DFT results

Task: estimate the r2SCAN+rVV10 result for the reaction C2H4(g) → C2H4* (addition to dangling bonds; one C atom bonds to the bare site) at a bare C atom on otherwise H-covered 4H-SiC(000-1) (a neighbouring C bears H, 0.98 nm² cell).
Answer: R(C-C) in the transition-state geometry, new bond 2.32 Å and lower bound on the imaginary vibrational wavenumber of the transition state 260 cm⁻¹